Calculated properties

formula & space group & case & theory & result \\
\hline
Cs2SnI6 & Fm-3m & -3% biaxial strain in the (001) plane & PET-MAD-S 1.6+D3(BJ) (machine-learned potential) & energy relative to the unstrained cell 5.356 meV/atom; mean in-plane stress, positive in tension -0.763 GPa \\
GaBP$_{2}$ & P3m1, no. 156 & biaxial ε$_{∥}$ = -0.5%, (0001) plane & PET-OMat-S (machine-learned potential) & energy relative to the unstrained cell 0.540 meV/atom; mean in-plane stress, positive in tension -1.121 GPa \\
TiO$_{2}$ & P3$_{2}$21, no. 154 & -1.6% [1-100] uniaxial strain & PET-MAD-S 1.6 (machine-learned potential) & energy relative to the unstrained cell 0.731 meV/atom; uniaxial stress, positive in tension -0.727 GPa \\
NbTa$_{2}$C$_{3}$ & Immm, no. 71 & shear strain of +3.6% between the [100] and [010] directions & PET-OMat-S (machine-learned potential) & energy relative to the unstrained cell 6.176 meV/atom; shear stress 5.002 GPa \\
MgSiO$_{3}$ & R32, no. 155 & -1.2% [1-100] uniaxial strain & MACE-MPA-0+D3(BJ) (machine-learned potential) & energy relative to the unstrained cell 1.208 meV/atom; uniaxial stress, positive in tension -3.725 GPa \\
Sn$_{2}$LaNaO$_{6}$ & I-42m, no. 121 & biaxial ε$_{∥}$ = -1%, (110) plane & MACE-MPA-0 (machine-learned potential) & energy relative to the unstrained cell 2.461 meV/atom; mean in-plane stress, positive in tension -3.023 GPa \\
Cd$_{2}$SnSe$_{3}$ & I4/mmm, no. 139 & biaxial ε$_{∥}$ = +2.4%, (100) plane & PET-OMAD-S (machine-learned potential) & energy relative to the unstrained cell 7.982 meV/atom; mean in-plane stress, positive in tension 2.200 GPa \\
WHfC$_{2}$ & R-3m, no. 166 & biaxial ε$_{∥}$ = -1.2%, (11-20) plane & PET-MAD-S 1.6 (machine-learned potential) & energy relative to the unstrained cell 5.012 meV/atom; mean in-plane stress, positive in tension -6.167 GPa \\
In$_{2}$Na$_{2}$S$_{3}$ & C2/m, no. 12 & +1.6% (010) biaxial strain, out-of-plane dimension fixed & PBE & energy relative to the unstrained cell 2.272 meV/atom; mean in-plane stress, positive in tension 0.996 GPa \\
PbCsBr$_{2}$I & P4/mmm, no. 123 & biaxial ε$_{∥}$ = +1.6%, (100) plane & PBEsol & energy relative to the unstrained cell 3.263 meV/atom; mean in-plane stress, positive in tension 0.746 GPa \\
Nb$_{2}$ZrHf$_{2}$N$_{5}$ & Immm, no. 71 & +2.25% (001) biaxial strain, out-of-plane dimension fixed & PET-OMAD-S (machine-learned potential) & energy relative to the unstrained cell 20.23 meV/atom; mean in-plane stress, positive in tension 12.54 GPa \\
NbTi3O8 & C2/m & -1.2% biaxial strain in the (100) plane & GFN1-xTB (tight binding) & energy relative to the unstrained cell 1.771 meV/atom; mean in-plane stress, positive in tension -2.700 GPa \\
TiSiO$_{4}$ & Cmmm, no. 65 & biaxial ε$_{∥}$ = -1.5%, (001) plane & PET-MAD-S 1.6 (machine-learned potential) & energy relative to the unstrained cell 5.915 meV/atom; mean in-plane stress, positive in tension -7.228 GPa \\
InGaO3 & Cm & +0.75% uniaxial strain along [010] & PET-OMat-S (machine-learned potential) & energy relative to the unstrained cell 0.401 meV/atom; uniaxial stress, positive in tension 1.313 GPa \\
NiCoMn$_{2}$Sb$_{2}$ & R3m, no. 160 & biaxial ε$_{∥}$ = -1.6%, (11-20) plane & MACE-MPA-0 (machine-learned potential) & energy relative to the unstrained cell 6.181 meV/atom; mean in-plane stress, positive in tension -3.755 GPa \\
willemite-II Si$_{3}$N$_{4}$ & - & +2.4% [111] uniaxial strain & MACE-MPA-0 (machine-learned potential) & energy relative to the unstrained cell 8.438 meV/atom; uniaxial stress, positive in tension 11.39 GPa \\